1. Ba2S (#129), neutral N in an interstitial position, barium-rich, 24 atoms/cell: PBEsol formation energy E_f -1.52 eV
2. Mn5BGe3 (#193), neutral B-on-Mn antisite defect (8-fold site), 36-atom supercell, referenced to the pure elements: PBEsol formation energy E_f 2.16 eV
3. BaPd2Ag4 (#139), neutral missing Ag atom, supercell size: 28 atoms: r2SCAN density of states N(E) averaged over approximately EF ± 0.4 eV 0.310 states/eV per atom
4. full-Heusler MnCo2Al, Co-site Ru, 1 out of 16: PBEsol a 5.646 angstrom, avg. dopant–NN distance (8 neighbors) 2.491 angstrom, relative variation of the volume per atom 1.126 %
5. (11-20)-oriented Sr2CN2F2 surface (#164), 8.0 Å thick film: GAM electron affinity (EA) 1.26 eV
6. (010)-oriented Be2ZnSe3 surface (#9), 5.6 Å thick film: HSE06 calculated Eg (direct) 3.178 eV
7. BaSr3S4 (#65), neutral missing S atom (next to 2 Ba and 4 Sr), supercell size: 48 atoms: PBEsol0 largest single-site spin moment (m_max) 0.000 μ_B
8. Cd4STe3 (#31), Te-site As (site 2 of 2), x_As = 8.33%: r2SCAN calculated max. energy gap near EF 1.128 eV, calculated E_gap (HOMO-LUMO) 0.000 eV
9. WNi6Ga (P4/mmm), neutral Ga vacancy, 32-atom cell: r2SCAN density of states N(E) averaged over approximately EF ± 0.4 eV 0.604 states/eV per atom
10. LaAg2AlIn (#123): MACE-MPA-0 (machine-learned potential) (remark: doubtful: it relaxed to a cell whose proportions differ from the given one's by over 8%) V/N 23.6 Å^3/atom
11. ZrTi3N2 (#38): LDA density of states N(E) averaged over approximately EF ± 0.2 eV 0.516 states/eV per atom
12. (010)-oriented InGaPSb surface (#8), 10.6 Å thick film: MS-B86bl (remark: doubtful: it includes the strain energy of another functional's geometry) surface energy 0.39 J/m²
13. Ga7BAs4Sb4 (#1), neutral missing Ga atom (site 1 of 7), 32-atom supercell, referenced to the pure elements: optB88-vdW (remark: doubtful: it includes the strain energy of another functional's geometry) formation energy E_f 0.90 eV
14. PtAu2Zn (#119), Pt-site Co, 1 out of 8: r2SCAN density of states N(E) averaged over approximately EF ± 0.4 eV 0.260 states/eV per atom, spin polarisation near the Fermi level -4.45 %, cell spin magnetic moment 1.98 μ_B, largest single-site spin moment (m_max) 2.035 μ_B
15. Mg2Cd2ZnS5 (#8): HSE06 a 13.36 angstrom, unit cell dimension b 4.026 angstrom, lattice parameter c 9.883 angstrom
16. Ag4Cu (I4/mmm), Au substituting for Ag (next to 8 Ag and 4 Cu), 1 in 20: HSE06 density of states N(E) averaged over approximately EF ± 0.4 eV 0.227 states/eV per atom
17. chalcopyrite CuGaS2, S-site I, 1 out of 16: r2SCAN a 5.372 angstrom, lattice parameter c 10.71 angstrom, avg. dopant–NN distance (4 neighbors) 2.762 angstrom, relative variation of the volume per atom 3.948 %
18. W2SeTe3 (#164), neutral interstitial Te, 48-atom supercell, referenced to the pure elements: mBEEF (remark: doubtful: it includes the strain energy of another functional's geometry) formation energy E_f 2.56 eV
19. PdSn (P63/mmc), (10-10) surface, 3.5 Å film: optB88-vdW vacuum work function 4.58 eV
20. Fe5WSi4, (110) film, about 8 Å thick (on the ordered crystal's own axes), with Cr for the outermost Fe: PBEsol (remark: doubtful) calculated band gap 0.00 eV
21. RuNi2Cu2 (R-3m), (11-20) surface, 8.9 Å film: r2SCAN (remark: doubtful: it includes the strain energy of another functional's geometry) surface energy 2.31 J/m²
22. RhAuCuZn (#216), neutral missing Zn atom, 32-atom supercell, referenced to the pure elements: r2SCAN+D3(BJ) formation energy E_f 2.15 eV
23. Ba2PdAg3Ga4 (#115): HSE06 calculated band gap 0.00 eV
24. Mn2CoSi (#47): PBEsol density of states N(E) averaged over approximately EF ± 0.4 eV 0.694 states/eV per atom, spin polarisation near the Fermi level 62.36 %, largest single-site spin moment (m_max) 2.541 μ_B
25. Cu2HgGeSe2Te2 (#5), Hg-site Cd, 1 out of 4: r2SCAN (remark: doubtful: the average over energy may be far from the value at the Fermi level itself, and can even change the other way) density of states N(E) averaged over approximately EF ± 0.4 eV 0.114 states/eV per atom
26. purple plague (AuAl2), Au-site vanadium, 1 out of 8: r2SCAN+rVV10 density of states N(E) averaged over approximately EF ± 0.4 eV 0.379 states/eV per atom
27. (101)-oriented NiAuIn4 surface (#123), 14.6 Å thick film: PBEsol surface energy 0.84 J/m²
28. Cr4N (#43): PBEsol ΘD (elastic) 612.4 K
29. Hf2CoNiGe4 (#6): HSE06 calculated band gap 0.00 eV
30. BeSnSb2 (#122): PBEsol V/N 27.7 Å^3/atom
31. N5S5Cl (#15), N-site C (site 1 of 3), 1 out of 20: LDA (remark: doubtful: it includes the strain energy of another functional's geometry) substitutional energy 3.09 eV
32. Hf5In3 (#65), neutral missing Hf atom (site 2 of 3), supercell size: 32 atoms: HSE06 density of states N(E) averaged over approximately EF ± 0.4 eV 0.641 states/eV per atom